Task: estimate the LAK on r²SCAN geometries result for an O atom (of a hydroxyl; neighbours Zn at 1.96 Å (which has 4 O), Zn at 2.14 Å (5 O), Ga at 2.30 Å (6 O); H at 0.983 Å; 0.98 Å from the defect) at interstitial H (charge +1; as a hydroxyl; nearest metals Ga at 2.5 Å, Zn at 2.5 Å, Zn at 2.7 Å, Ga at 2.8 Å and Ga at 3.0 Å) in amorphous InGaZnO4 (remark: such values missed their lab check; a learned potential made the glass; includes a lasting rearrangement of the glass).
Answer: electric quadrupole coupling constant C_Q of the O-17 nucleus -4.81 MHz and asymmetry parameter of the nuclear quadrupole interaction 0.64

Q: What does r2SCAN give for interstitial H at the Σ11 (113)[1-10] symmetric tilt grain boundary in fluorite CoSi2 (2.13 solute atoms per nm²)?
A: The minimum H-Co distance is 1.52 angstrom, the minimum H-Si distance is 1.77 angstrom and the additional expansion perpendicular to the boundary plane vs. the clean boundary is 0.05 angstrom.

Task: estimate the r2SCAN result for a Zn atom (bonded to 4 O at 1.92 to 2.03 Å) in amorphous oxide with a metal composition of In:Ga:Zn = 1:3:2 (defect-free, quenched sample 2) (remark: such values missed their lab check; a learned potential made the glass).
Answer: ⁶⁷Zn C_Q 24.4 MHz and asymmetry parameter of the nuclear quadrupole interaction 0.21

Q: What does transition-state theory on rev-vdW-DF2//r²SCAN+rVV10 give for the reaction O-SiHCl2* + NH3 → O-SiHCl(NH2)* + HCl (co-reactant's ligand exchange; following O-H* + SiHCl3 → O-SiHCl2* + HCl; the grafted Si is bonded to one O of the surface) on α-cristobalite SiO$_2$(101) with 4.9 Q3 silanols (single Si-OH) per nm² (1.63 nm² cell) (remark: r2SCAN+rVV10 missed its lab check on barriers; the products lie above the transition state)?
A: The log10 of the number of barrier crossings per second per free site from the gas at 1 Torr, 100 °C is 2.2, the log10 of the number of barrier crossings per second per free site from the gas at 1 Torr, 200 °C is 1.9, the log10 of the number of barrier crossings per second per free site from the gas at 1 Torr, 300 °C is 1.7, the log10 of the number of barrier crossings per second per free site from the gas at 1 Torr, 400 °C is 1.6, the log10[k(100 °C)/s⁻¹], starting from the adsorbed state is 6.5 and the log10[k(200 °C)/s⁻¹], starting from the adsorbed state is 7.7.

Task: estimate the PBEsol on r²SCAN+rVV10 geometries result for a free-standing ($\bar{1}$01) slab of monoclinic (P21/c) HfO$_2$ with 8 cation layers (with 3 HF taken up on each face per 35 Å² cell) (remark: not checked against measurements).
Answer: E$_{surf}$ (mean of both faces, relative to the crystal and free HF at 0 K) -1.0 J m-2, E$_{rel}$ w.r.t. monoclinic P21/c bulk and HF(g) at 0 K -263.5 meV per cation and ΔE$_{ads}$ per HF vs. the bare slab (exothermic if negative) -1.782 eV

Q: What does harmonic transition-state theory on r²SCAN+rVV10//rev-vdW-DF2 give for the reaction RuH2* + H* → RuH* + H2* on Al-terminated RuAl(100) (remark: the same calculation in rev-vdW-DF2 missed its lab check on barriers; a stray imaginary mode, so a lower structure may lie near; a lower minimum lies just before the saddle; no saddle was found on the path)?
A: The log10(k$_f$/s⁻¹) at 200 °C, per site at unit coverages is 4.5, the log10(k$_f$/s⁻¹) at 300 °C, per site at unit coverages is 6.8 and the log10(k$_f$/s⁻¹) at 400 °C, per site at unit coverages is 8.4.

Q: What does r²SCAN-D4//ωB97X-D3(BJ) give for the reaction Ga(NH$_2$)$_2$(g) + e⁻ → Ga(NH$_2$)⁺(g) + NH$_2$(g) + 2e⁻ (remark: not checked against measurements)?
A: The 0 K thermochemical limit for the reaction is 10.20 eV.

Task: estimate the LAK on r²SCAN geometries result for F-43m SiGe with [Pb_Ge] = 1.5×10²¹ cm⁻³ (6.25% of Ge sites) (ordered alloy, periodic array of neutral dopants, at the undoped r2SCAN lattice, no spin-orbit coupling) (remark: not checked against measurements).
Answer: root-mean-square matrix element for electron scattering by dopants, multiplied by the cell volume, at wavevector transfer 1.13 Å⁻¹ and 0.07 eV from the band edge 54 eV Å³